DFT (r2SCAN) gives the (11$\bar{2}$0) surface plane of Cu$_{2}$HfSn [P6$_{3}$/mmc] (remark: on (11−20), O next to Hf, H to Cu and Hf) a dissociation barrier of adsorbed H$_{2}$O (r2SCAN) of 0.51 eV, a dissociative chemisorption energy of H$_{2}$O with fragments on neighbouring sites at the r²SCAN level of -2.59 eV and an E$_{TS}$(H$_{2}$O dissociation, r²SCAN) of -0.785 eV.
DFT (r2SCAN) predicts that the (010) surface of Nb5Co [Cmmm] (remark: on the NbCo side of (010), O nearest to Nb, H to Co) has a dissociation barrier of adsorbed H$_{2}$O (r2SCAN) of 0.20 eV.